DFT results

## Ca2Pd5Cu2In in P4/mbm, dilute Ir solute
r2SCAN results
remark: it replaces Pd
heat of solution at saturation: 0.45 eV
change of volume: -0.7 Å³ per solute atom

## Mn3Pd5 in Cmmm, dilute Al solute
r2SCAN results
remark: it replaces Mn
heat of solution at saturation: 0.07 eV
change of volume: -1.7 Å³ per solute atom